Simulation summary

r2SCAN meta-GGA predicts that P substituting for Sb (next to 3 Ga and 1 In) in InGa5Sb6 (space group P2) (1 in 12) has a length of lattice vector a of 6.154 angstrom, a unit-cell edge length b of 6.158 angstrom, a unit cell dimension c of 9.689 angstrom, an average distance from the dopant site to its 4 nearest neighbors of 2.480 angstrom and an atomic volume change ΔΩ/Ω_0 of -2.746 %. PET-OMAD-S (machine-learned potential) gives Mg_Cu[0] (next to 4 Cu, 4 Mg and 4 Pd) in Mg2Pd3Cu3 (space group Pmmm) (32-site supercell, all Δμ = 0 relative to the elemental phases) a formation energy of -0.24 eV.